Simulation summary

## Zr5Pb3 on 6H-SiC(000-1)
r2SCAN results
interfacial energy per unit area (γ_int): 1.13 J m-2

## TaPt₂/ZnSe(001)
r2SCAN results
interfacial energy per unit area (γ_int): 1.27 J m-2

## NbC/α-Ga₂O₃(0001)
r2SCAN results
interfacial energy per unit area (γ_int): -1.17 J m-2

## Mo/O-terminated diamond(111)
r2SCAN results
interfacial energy per unit area (γ_int): -3.86 J m-2

## YNi/6H-SiC(000-1)
r2SCAN results
interfacial energy per unit area (γ_int): 1.01 J m-2

## Pd₂Si/Ga₂AsSb(001)
r2SCAN results
interfacial energy per unit area (γ_int): 0.73 J m-2

## PdSb/Ge(100)
r2SCAN results
interfacial energy per unit area (γ_int): 0.65 J m-2

## WC/c-BN(110)
r2SCAN results
interfacial energy per unit area (γ_int): 4.42 J m-2

## NiAs₂/ZnO(000-1)
r2SCAN results
interfacial energy per unit area (γ_int): 1.49 J m-2

## Pd3P on AlP(001)
r2SCAN results
interfacial energy per unit area (γ_int): 0.66 J m-2

## Ag/AlSb(001)
r2SCAN results
interfacial energy per unit area (γ_int): 0.70 J m-2

## NbO/InAs(100)
r2SCAN results
interfacial energy per unit area (γ_int): 0.13 J m-2

## LaC₂/4H-SiC(0001)
r2SCAN results
interfacial energy per unit area (γ_int): 1.76 J m-2

## HfAl₃/AlGaN₂(0001)
r2SCAN results
interfacial energy per unit area (γ_int): 0.61 J m-2

## YGe/Ga₂AsSb(001)
r2SCAN results
interfacial energy per unit area (γ_int): -0.89 J m-2

## HfRh₃/Ga₂AsP(110)
r2SCAN results
interfacial energy per unit area (γ_int): 0.11 J m-2

## VNi2Ga on AlSb(001)
r2SCAN results
interfacial energy per unit area (γ_int): 0.75 J m-2

## Ir on 3C-SiC(001)
r2SCAN results
interfacial energy per unit area (γ_int): 1.17 J m-2

## PtIn2 on BeTe(001)
r2SCAN results
interfacial energy per unit area (γ_int): 0.70 J m-2

## La₂Sb/GaAs(100)
r2SCAN results
interfacial energy per unit area (γ_int): -1.17 J m-2

## Hf4CuSi4 on Ga2AsP(110)
r2SCAN results
interfacial energy per unit area (γ_int): 0.79 J m-2

## Zr/Ga₂AsP(001)
r2SCAN results
interfacial energy per unit area (γ_int): -1.90 J m-2

## NbSi₂/AlGaAs₂(001)
r2SCAN results
interfacial energy per unit area (γ_int): 1.50 J m-2

## Sc₅Si₃/Si(111), with interfacial Ir
r2SCAN results
interfacial energy per unit area (γ_int): -0.12 J m-2